Simulation summary

amorphous InGaZnO4 (cooled at 3 K/ps), O atom (bonded to 1 Ga and 2 Zn; to 1 In, 1 Ga and 2 Zn without the defect; 2.79 Å from the defect) at interstitial H (charge -1; as H on metal; nearest metals Ga at 1.6 Å, Zn at 2.0 Å, Ga at 2.7 Å, Ga at 2.8 Å and Zn at 3.0 Å) by r2SCAN (remark: such values missed their lab check; a learned potential made the glass; usually not the lowest form at this charge) → ¹⁷O quadrupolar coupling constant C_Q 3.51 MHz, electric field gradient asymmetry parameter 0.15